Crystal  Symmetry  System  Functional  Remark  Result
antimony telluride  -  knocked-on tellurium atom, tetradymite structure, recoil atom with 3 Sb bonds, 140-atom supercell at 0 K, r2SCAN+rVV10 equilibrium lattice, kicked along [-1 0.34 0.66 -0.45], 100° off the nearest bond, line of flight 1.7 Å from the Te atom 3.5 Å ahead  r²SCAN molecular dynamics  not checked against measurements; an atom ends near the limit at which its site counts as vacant; the damage lies in a narrow window, as a stronger kick left none  TDE for Frenkel pair production (PKA or any other atom) 21.6 eV
silicon nitride  -  knocked-on nitrogen atom, β-Si3N4, 3-fold-axis site, 3-coordinated (Si), 182 atoms at 0 K, PKA along hexagonal [-0.96 1 -0.04 0.97], 15° from the nearest bonded-neighbour direction, 0.5 Å impact parameter on the Si atom 1.7 Å ahead  r²SCAN molecular dynamics  not checked against measurements  TDE for any surviving defect 41.0 eV; TDE for Frenkel pair production (PKA or any other atom) 41.0 eV
gallium antimonide  F-43m  knocked-on antimony atom, 144-atom simulation box at 0 K, 4 bonded Ga neighbours, impulse along [0.75 0.4 1] at 54° to the direction towards one of them, Sb atom 4.1 Å forward along the recoil axis and 1.4 Å off it  r²SCAN molecular dynamics  not checked against measurements  TDE for any surviving defect 12.5 eV; TDE for Frenkel pair production (PKA or any other atom) 13.7 eV
disilicon dinitride oxide  -  knocked-on oxygen atom, sinoite-type, a > b > c, coordinated by 2 Si, 200-atom cell, T = 0 K, initial velocity along [-0.18 0.26 1], 61° from a bond vector toward a neighbor, aimed to miss the N atom 2.5 Å ahead by 1.3 Å  r²SCAN molecular dynamics  this method missed its lab check in oxides  TDE for any surviving defect 18.0 eV; TDE for Frenkel pair production (PKA or any other atom) 18.0 eV